DFT-HSE06 predicts that S on O's site next to interstitial O in beta-Ga2O3 in C2/m (in its lowest form at each charge) (remark: the pair may not be bound; not checked against measurements) has a minimum eigenvalue of the elastic dipole tensor P(q = -2), electron chemical potential at the VBM (positive for a defect that expands the host) of 31.4 eV, a middle of the three eigenvalues of the elastic dipole P, charge state q = -2, Fermi level pinned at the VBM, P > 0 for expansion of 36.3 eV and a P_max(q = -2, EF = E_VBM), largest eigenvalue of the elastic dipole tensor (positive = expansion) of 40.5 eV.
HISS gives Zn on Si's site next to interstitial C in diamond cubic Si in Fd-3m (net spin 1 μB at charge -1 and 0 μB at charge -2, in a metastable form at charge -1) (remark: the same atoms are lower as another defect; such values missed their lab check) a vertical photoionization energy for electron emission from charge state -2 of 0.30 eV, a vertical emission energy for radiative capture of a hole by the defect in charge state -2 of 1.12 eV and an E_abs for hole photoemission to the valence band from q = -1 (vertical) of 1.38 eV.
rev-vdW-DF2 gives the band of the antisymmetric C-H stretch of CH3 bonded to N (the higher in wavenumber of 2 such; 2 modes per cell) at the reacting site before the step N-Hf(NH2)(NMe2)2* + NH3 → N-Hf(NH2)2(NMe2)* + HNMe2 (earlier: Hf(NMe2)4 binds at N-H and loses NMe2 as HNMe2, then NH3 replaces the grafted group's NMe2 with NH2, releasing HNMe2) on β-Si₃N₄(0001) with surface densities of 6.0 nm⁻² for NH₂ and 6.0 nm⁻² for NH (1.5 nm² cell) a mean bond distance of the stretching bonds of 1.103 Å.
DFT-HSE06 gives a Ga–Cu defect pair (Ga_As–Cu_Ga) in gallium arsenide (in its lowest form at each charge) (remark: the spin is unsure) a (0/-1) charge transition level above the VBM at -1.5% hydrostatic volume change of 0.457 eV, a (0/-1) charge transition level above the VBM at +1.5% hydrostatic volume change of 0.509 eV, a defect level (0/-1) above Ev with +2% biaxial strain in the (001) plane, in the energetically preferred orientation of 0.378 eV, a CTL (0/-1) from the valence band edge at -1% strain, [110] uniaxial loading, most favourable orientation of 0.419 eV and a CTL (0/-1) from the valence band edge at +1% strain, [110] uniaxial loading, most favourable orientation of 0.462 eV.
ωB97X-D3(BJ) gives the transition state of the gas-phase ligand exchange Ti(CH3)2Cp2 + AlCl3 → Ti(CH3)2CpCl + AlCpCl2 (singlet path, step 2 of 2) a r_Al–C (bond formed during the reaction) of 2.11 Å and a Mayer bond order (MBO) of the Al–C bond created during the reaction of 1.80.
HSE06-D3(BJ)//r2SCAN+rVV10 gives the reaction Cd(NMe2)* + F* + HNMe2(g) → Cd(NMe2)2* + HF(g) at a top Cd atom (originally bonded to 7 F) on CdF2(111) (1.50 nm² cell) (remark: not checked against measurements; a state may be metastable) a ΔE of ligand uptake of 1.04 eV.
r2SCAN ΔSCF on HSE06 geometries gives a Si atom (bonded to 4 O at 1.60 to 1.74 Å; 2.9 Å from the defect's centre; 0.3 Å into the amorphous SiO2 from the interface) at an O vacancy (charge 0; 1.3 Å into the amorphous SiO2 from the interface) in a stack of a-SiO₂ on (2̄01)-oriented β-Ga₂O₃ (remark: atoms' shifts narrowly missed their lab check; one small model of the interface; the frozen core made Si's shifts 12% too large in test molecules) a Si 2p chemical shift relative to the same atom in the absence of the defect of 0.16 eV.
optB88-vdW on rev-vdW-DF2 geometries predicts that an ordered monolayer of the carboxylic acid C5H10O2 (R-COOH → RCOO* + H*, R = butyl, H* on a surface anion) on bare MgO(100) surface (remark: this kind of calculation missed its lab check) has a most stable coverage by energy per molecule (among 3.25, 3.79 and 4.55) of 4.55 molecules/nm².